First-principles data

When the gas-phase reaction PH2(SH) → PH2 + SH is calculated with CCSD(T)//PBE0-D3(BJ) (remark: not checked against measurements), the bond-breaking enthalpy at 298 K is 269.8 kJ mol⁻¹. When C on P's site at the intrinsic stacking fault on (111) in GaP in F-43m (charge -1) is calculated with HSE06 on r2SCAN geometries (remark: not checked against measurements), the dopant segregation energy at the site closest to the fault plane, taken from the side of the polar fault with the lower dopant energy, negative values meaning segregation is favored is 0.049 eV and the minimum segregation energy over sites near the planar fault, for the side of the polar fault on which the defect has the lower energy, negative if bound to the fault is 0.005 eV. When B(OMe)3 adsorbed on α-cristobalite SiO2(101) with 4.9 single silanols per nm² (coverage 0.61 per nm², intact) is calculated with r2SCAN+rVV10, the surface distortion energy is 0.38 eV, the ΔE_def of the adsorbate is 0.04 eV, the ΔE_int of the deformed adsorbate and slab is -1.37 eV and the non-local van der Waals contribution to the adsorption energy is -0.36 eV. When HNSi⁺ → SiN⁺ + H (gas phase) (parent molecule: iminosilylene) is calculated with ωB97M-V//ωB97X-D3(BJ) (remark: not checked against measurements), the fragmentation energy at 0 K is 5.19 eV. When the chlorine-on-oxygen substitutional defect in amorphous indium-gallium-zinc oxide (In:Ga:Zn molar ratio of 1:3:6) (fourfold-coordinated O site, originally 1.85 Å from Ga, 1.96 and 2.05 Å from two Zn, 2.63 Å from In, Fermi level at the bottom of the conduction band, ½Cl2 and ½O2 as references) is calculated with HSE06 (relaxed in HSE06) (remark: a learned potential made the glass; not checked against measurements; one site in one model), the charged-state formation energy (q = +1) is 1.92 eV and the charged-state formation energy (q = -1) is 3.21 eV. When the gas-phase reaction [InMe2(vinyl)]2 → 2 InMe2(vinyl) is calculated with ωB97M-V//PBE0-D3(BJ) (remark: not checked against measurements), the ΔH_298K of dissociation is 86.3 kJ mol⁻¹, the G(products) − G(reactants) at 298 K and 1 bar is 26 kJ mol⁻¹, the G(products) − G(reactants) at 500 K and 1 bar is -14 kJ mol⁻¹ and the G(products) − G(reactants) at 700 K and 1 bar is -53 kJ mol⁻¹. We ran scalar-relativistic r2SCAN on an isolated neutral Y–Xe atom pair (lowest-energy state found, with respect to the isolated atoms) (remark: not checked against measurements) and found that its E_int at R = 0.35 Å is 8241.7 eV, its E_int at R = 0.4 Å is 5651.3 eV, its E_int at R = 0.45 Å is 4045.8 eV, its E_int at R = 0.5 Å is 3008.6 eV, its E_int at R = 0.6 Å is 1749.7 eV and its E_int at R = 0.7 Å is 1034.2 eV. When Ni3InN in Pm-3m is calculated with r2SCAN + Boltzmann transport with electron-phonon scattering (remark: this method missed its lab check), the ρph(295 K) is 25.3 μΩ·cm and the carrier mean free path of the electrons at 295 K, as the ρλ product over the electron-phonon resistivity is 8.08 nm. We ran ωB97M-V//ωB97X-D3(BJ) on the electron-induced dipolar dissociation of gaseous FeCl2(CO)3 into Cl⁻ and FeCl(CO)3⁺ (remark: not checked against measurements; a ground state's spin is unsure) and found that its reaction threshold energy from thermochemistry at 0 K is 6.96 eV. We ran r2SCAN on Li on Cu's site at the top of the slip by 1/6[11-2] on (111) in Cu in Fm-3m and found that its QTAIM charge of Li in the site adjacent to the fault plane is 0.84 e, its distance between lithium and its closest atom, for Li on the site nearest the fault plane is 2.475 angstrom, its QTAIM charge of Li at a site remote from the fault is 0.84 e, its nearest-neighbor distance of Li far from the fault is 2.539 angstrom and its relaxation volume Ω_rel in the bulk-like region distant from the fault is 0.4 Å^3. We ran CCSD(T)//ωB97X-D3(BJ) on electron-impact ion-pair formation from gas-phase GaF(OH) yielding GaF⁺ and OH⁻ (remark: not checked against measurements) and found that its reaction threshold energy from thermochemistry at 0 K is 10.74 eV. When an H atom (neighbours Zn at 1.59 Å (which has 3 O), Zn at 2.02 Å (4 O); nearest O at 2.65 and 2.66 Å) at interstitial H (charge -1; as H on metal; nearest metals Zn at 1.6 Å, Zn at 2.0 Å, In at 2.7 Å, Ga at 2.8 Å and Zn at 3.1 Å) in amorphous InGaZnO4 generated with a cooling rate of 270 K/ps is calculated with HSE06 on r2SCAN geometries (remark: such values missed their lab check, which had only other elements; a learned potential made the glass; usually not the lowest form at this charge; includes a lasting rearrangement of the glass), the C_Q (e²qQ/h) of ²H is 0.056 MHz and the asymmetry parameter η of the electric field gradient tensor is 0.28. We ran DD-r2SCAN + one-dimensional multiphonon theory with HSE06 coupling on Si on N's site in wurtzite GaN in P63mc (net spin 1 μB at charge +2 and 2 μB at charge +1, in a metastable form at charge +1) (remark: it has rearranged away from the named sites; one charge is never the lowest (negative U); the same atoms are lower as another defect; from an extrapolated curve; such values missed their lab check badly, and real capture can be far faster) and found that its σn (direct multiphonon, 300 K, q = +2) is 4.3e-14 cm². We ran r2SCAN on hydrogen at the coincidence-lattice interface between Cu(111) and the C-terminated (-1-1-1) face of cubic 3C-SiC (solute on the most open Cu site, one per 0.72 nm², 13:9 cell match, 13.9° rotation, SiC strain -1.4% and -1.4%) (remark: not checked against measurements; an idealized interface, with no sites tried inside the SiC; the solute relaxes over 1 Å off that site) and found that its solute binding energy relative to an interstitial site in bulk Cu, negative if bound is 0.95 eV. We ran HSE06 (relaxed in HSE06) on O-vacancy defect in an a-Ga-Zn-O film composition of Ga:Zn = 1:1 (atomic) (remark: a learned potential made the glass; not checked against measurements; the RPA puts such levels lower in energy) and found that its standard deviation over samples of the +2/0 transition level, between each charge's most stable site is 0.17 eV. We ran ωB97X-V on an intermediate of the gas-phase ligand exchange WOF4 + Al(CH3)3 → WO(CH3)F3 + Al(CH3)2F (singlet, with both the old and the new bonds) and found that its overall charge on the first reactant's atoms by Hirshfeld (stockholder) partitioning is 0.02 e.